Simulation summary

compound  symmetry  system  method  computed VBM–CBM gap [eV]  lab value
SnBaS<sub>2</sub>  R-3m  on the lattice of PbSnS2  PBE0  2.4  unstrained SnBaS2 (monoclinic, P21/c): band gap 2.4 eV
Ru<sub>6</sub>ThLaB<sub>4</sub>  P6/mmm  -3% biaxial strain in the (10-10) plane, other dimensions held  DFT-r2SCAN  0.0  -
NbMo3Se8  P-6m2  -  DFT-PBE  0.0  -
MoWSeS<sub>2</sub>Te  -  nanosheet, +0.8% uniaxial strain along a shortest lattice vector  HSE06@PBE  2.0  -